[r2SCAN meta-GGA] NaCa2C6S2 [P21/m]: electrical resistivity due to phonon scattering at 300 K in the direction of highest conductivity (r²SCAN plus any spin-orbit coupling correction) = 5.76 micro-ohm cm
[r2SCAN meta-GGA] Ga₂Zn₄VNb [#123], spin-orbit: if heavy: electrical resistivity due to phonon scattering at 300 K in the direction of highest conductivity (r²SCAN plus any spin-orbit coupling correction) = 8.27 micro-ohm cm, ratio of worst-direction to best-direction resistivity in r2SCAN, after any SOC correction = 1.18, ρ_ph(77 K) from Ziman's formula (r2SCAN, with any SOC correction) = 0.98 micro-ohm cm, (1/ρ)(dρ/dT) of the phonon-limited resistivity at 300 K in r2SCAN with any SOC correction = 0.381 % per K, r2SCAN Drude scattering time τ of electrons at 300 K, including any SOC correction = 28.9 fs, unscreened free-carrier plasma energy (r2SCAN meta-GGA, any SOC correction included) = 4.41 eV
[r2SCAN meta-GGA] NaPdAl4As2 [R-3m], spin-orbit: if heavy: electrical resistivity due to phonon scattering at 300 K in the direction of highest conductivity (r²SCAN plus any spin-orbit coupling correction) = 15.28 micro-ohm cm, ratio of worst-direction to best-direction resistivity in r2SCAN, after any SOC correction = 61.56, ρ_ph(77 K) from Ziman's formula (r2SCAN, with any SOC correction) = 2.86 micro-ohm cm, (1/ρ)(dρ/dT) of the phonon-limited resistivity at 300 K in r2SCAN with any SOC correction = 0.389 % per K, r2SCAN Drude scattering time τ of electrons at 300 K, including any SOC correction = 19.8 fs, unscreened free-carrier plasma energy (r2SCAN meta-GGA, any SOC correction included) = 3.30 eV
[r2SCAN meta-GGA] Al₃CuNi [#164]: electrical resistivity due to phonon scattering at 300 K in the direction of highest conductivity (r²SCAN plus any spin-orbit coupling correction) = 4.31 micro-ohm cm
[r2SCAN meta-GGA] Al₅MgSc₂ [#123], spin-orbit: if heavy: electrical resistivity due to phonon scattering at 300 K in the direction of highest conductivity (r²SCAN plus any spin-orbit coupling correction) = 7.86 micro-ohm cm, ratio of worst-direction to best-direction resistivity in r2SCAN, after any SOC correction = 1.14, ρ_ph(77 K) from Ziman's formula (r2SCAN, with any SOC correction) = 0.69 micro-ohm cm, (1/ρ)(dρ/dT) of the phonon-limited resistivity at 300 K in r2SCAN with any SOC correction = 0.402 % per K, r2SCAN Drude scattering time τ of electrons at 300 K, including any SOC correction = 20.2 fs, unscreened free-carrier plasma energy (r2SCAN meta-GGA, any SOC correction included) = 5.44 eV
[r2SCAN meta-GGA] BeZr₂B₃ [#187], spin-orbit: if heavy: electrical resistivity due to phonon scattering at 300 K in the direction of highest conductivity (r²SCAN plus any spin-orbit coupling correction) = 9.14 micro-ohm cm, ratio of worst-direction to best-direction resistivity in r2SCAN, after any SOC correction = 1.11, ρ_ph(77 K) from Ziman's formula (r2SCAN, with any SOC correction) = 0.52 micro-ohm cm, relative temperature coefficient of the electron-phonon resistivity, d(ln ρ)/dT, at 300 K = 0.498 % per K, r2SCAN Drude scattering time τ of electrons at 300 K, including any SOC correction = 15.8 fs, unscreened free-carrier plasma energy (r2SCAN meta-GGA, any SOC correction included) = 5.73 eV
[r2SCAN meta-GGA] PdBe4Al [F-43m], spin-orbit: if heavy: electrical resistivity due to phonon scattering at 300 K in the direction of highest conductivity (r²SCAN plus any spin-orbit coupling correction) = 9.61 micro-ohm cm, ratio of worst-direction to best-direction resistivity in r2SCAN, after any SOC correction = 1.00, ρ_ph(77 K) from Ziman's formula (r2SCAN, with any SOC correction) = 0.70 micro-ohm cm, relative temperature coefficient of the electron-phonon resistivity, d(ln ρ)/dT, at 300 K = 0.488 % per K, r2SCAN Drude scattering time τ of electrons at 300 K, including any SOC correction = 16.8 fs, unscreened free-carrier plasma energy (r2SCAN meta-GGA, any SOC correction included) = 5.51 eV
[r2SCAN meta-GGA] CuNb₃B₃ [#63], spin-orbit: if heavy: electrical resistivity due to phonon scattering at 300 K in the direction of highest conductivity (r²SCAN plus any spin-orbit coupling correction) = 13.81 micro-ohm cm, ratio of worst-direction to best-direction resistivity in r2SCAN, after any SOC correction = 1.27, ρ_ph(77 K) from Ziman's formula (r2SCAN, with any SOC correction) = 1.02 micro-ohm cm, relative temperature coefficient of the electron-phonon resistivity, d(ln ρ)/dT, at 300 K = 0.461 % per K, r2SCAN Drude scattering time τ of electrons at 300 K, including any SOC correction = 21.8 fs, unscreened free-carrier plasma energy (r2SCAN meta-GGA, any SOC correction included) = 3.78 eV
[r2SCAN meta-GGA] Mg3B5C [P-62m], spin-orbit: if heavy: electrical resistivity due to phonon scattering at 300 K in the direction of highest conductivity (r²SCAN plus any spin-orbit coupling correction) = 2.86 micro-ohm cm, ratio of worst-direction to best-direction resistivity in r2SCAN, after any SOC correction = 1.25, ρ_ph(77 K) from Ziman's formula (r2SCAN, with any SOC correction) = 0.07 micro-ohm cm, (1/ρ)(dρ/dT) of the phonon-limited resistivity at 300 K in r2SCAN with any SOC correction = 0.686 % per K, r2SCAN Drude scattering time τ of electrons at 300 K, including any SOC correction = 46.0 fs, unscreened free-carrier plasma energy (r2SCAN meta-GGA, any SOC correction included) = 5.68 eV
[r2SCAN meta-GGA] MgAg3 [P63/mmc], spin-orbit: if heavy: electrical resistivity due to phonon scattering at 300 K in the direction of highest conductivity (r²SCAN plus any spin-orbit coupling correction) = 2.75 micro-ohm cm, ratio of worst-direction to best-direction resistivity in r2SCAN, after any SOC correction = 1.31, ρ_ph(77 K) from Ziman's formula (r2SCAN, with any SOC correction) = 0.61 micro-ohm cm, (1/ρ)(dρ/dT) of the phonon-limited resistivity at 300 K in r2SCAN with any SOC correction = 0.352 % per K, Drude relaxation time at 300 K = 23.0 fs, r2SCAN plasma frequency = 8.07 eV
[r2SCAN meta-GGA] AlTi₂Ge₃ [#38], spin-orbit: if heavy: electrical resistivity due to phonon scattering at 300 K in the direction of highest conductivity (r²SCAN plus any spin-orbit coupling correction) = 13.92 micro-ohm cm, ratio of worst-direction to best-direction resistivity in r2SCAN, after any SOC correction = 2.88, resistivity due to phonon scattering at 77 K, calculated with Ziman's formula = 2.54 micro-ohm cm, (1/ρ)(dρ/dT) of the phonon-limited resistivity at 300 K in r2SCAN with any SOC correction = 0.389 % per K, r2SCAN Drude scattering time τ of electrons at 300 K, including any SOC correction = 21.2 fs, unscreened free-carrier plasma energy (r2SCAN meta-GGA, any SOC correction included) = 3.15 eV
[r2SCAN meta-GGA] In₃Se₄ [#166], spin-orbit: if heavy: electrical resistivity due to phonon scattering at 300 K in the direction of highest conductivity (r²SCAN plus any spin-orbit coupling correction) = 70.21 micro-ohm cm, ratio of worst-direction to best-direction resistivity in r2SCAN, after any SOC correction = 7.51, ρ_ph(77 K) from Ziman's formula (r2SCAN, with any SOC correction) = 22.45 micro-ohm cm, (1/ρ)(dρ/dT) of the phonon-limited resistivity at 300 K in r2SCAN with any SOC correction = 0.340 % per K, Drude relaxation time at 300 K = 4.5 fs, r2SCAN plasma frequency = 3.31 eV
[r2SCAN meta-GGA] Al₄NiYSi₂ [#166], spin-orbit: if heavy: electrical resistivity due to phonon scattering at 300 K in the direction of highest conductivity (r²SCAN plus any spin-orbit coupling correction) = 13.52 micro-ohm cm, ratio of worst-direction to best-direction resistivity in r2SCAN, after any SOC correction = 2.24, ρ_ph(77 K) from Ziman's formula (r2SCAN, with any SOC correction) = 1.41 micro-ohm cm, (1/ρ)(dρ/dT) of the phonon-limited resistivity at 300 K in r2SCAN with any SOC correction = 0.411 % per K, r2SCAN Drude scattering time τ of electrons at 300 K, including any SOC correction = 23.3 fs, unscreened free-carrier plasma energy (r2SCAN meta-GGA, any SOC correction included) = 3.56 eV
[r2SCAN meta-GGA] LiPd2Be15 [P-6m2], spin-orbit: if heavy: electrical resistivity due to phonon scattering at 300 K in the direction of highest conductivity (r²SCAN plus any spin-orbit coupling correction) = 16.43 micro-ohm cm, ratio of worst-direction to best-direction resistivity in r2SCAN, after any SOC correction = 2.03, ρ_ph(77 K) from Ziman's formula (r2SCAN, with any SOC correction) = 0.82 micro-ohm cm, relative temperature coefficient of the electron-phonon resistivity, d(ln ρ)/dT, at 300 K = 0.518 % per K, r2SCAN Drude scattering time τ of electrons at 300 K, including any SOC correction = 19.2 fs, unscreened free-carrier plasma energy (r2SCAN meta-GGA, any SOC correction included) = 3.59 eV
[r2SCAN meta-GGA] ZrMgSc₂B₄N₂ [#166], spin-orbit: if heavy: electrical resistivity due to phonon scattering at 300 K in the direction of highest conductivity (r²SCAN plus any spin-orbit coupling correction) = 8.48 micro-ohm cm, ratio of worst-direction to best-direction resistivity in r2SCAN, after any SOC correction = 16.59, ρ_ph(77 K) from Ziman's formula (r2SCAN, with any SOC correction) = 0.42 micro-ohm cm, relative temperature coefficient of the electron-phonon resistivity, d(ln ρ)/dT, at 300 K = 0.560 % per K, r2SCAN Drude scattering time τ of electrons at 300 K, including any SOC correction = 40.7 fs, unscreened free-carrier plasma energy (r2SCAN meta-GGA, any SOC correction included) = 3.12 eV
[r2SCAN meta-GGA] Zn₂Ag₇Pd₂Ru₄Ge₂Si [#123], spin-orbit: if heavy: electrical resistivity due to phonon scattering at 300 K in the direction of highest conductivity (r²SCAN plus any spin-orbit coupling correction) = 6.14 micro-ohm cm, ratio of worst-direction to best-direction resistivity in r2SCAN, after any SOC correction = 14.79, ρ_ph(77 K) from Ziman's formula (r2SCAN, with any SOC correction) = 1.61 micro-ohm cm, (1/ρ)(dρ/dT) of the phonon-limited resistivity at 300 K in r2SCAN with any SOC correction = 0.355 % per K, r2SCAN Drude scattering time τ of electrons at 300 K, including any SOC correction = 17.7 fs, unscreened free-carrier plasma energy (r2SCAN meta-GGA, any SOC correction included) = 5.56 eV